Computed values

(101)-oriented SbTaZr surface (I4/mmm), outermost layer Zr, subsurface Ta
functional: DFT (r2SCAN)
work function Φ: 3.86 eV